BaCuS3Sc [Cmcm] by r²SCAN => splitting of the top two valence bands 0.10 eV